Calculations on Rh(In) in wurtzite indium(III) nitride with r2SCAN yield a distance between Rh and its nearest neighbor N in the +2 charge state of 1.94 Å and a rhodium displacement from the lattice site in the +2 charge state of 0.03 Å.